{"compound": "an O vacancy near the interface of monoclinic ZrO2(001) on amorphous SiO2", "system": "4.9 Å into the amorphous SiO2 from interface 1, at a site bonded to 2 Si", "method": "TASK", "remark": "one site in one model; a metastable level in HSE06; the same calculation in HSE06 missed its lab check", "transition level above valence band of monoclinic ZrO2 (+2/+1) [eV]": 1.35, "transition level above valence band of monoclinic ZrO2 (+1/0) [eV]": 0.84}